DFT results

orthorhombic In$_5$As$_3$Se$_3$ in Pmm2, element: Se / r2SCAN meta-GGA / average Se 3d5/2 screening shift 0.47 eV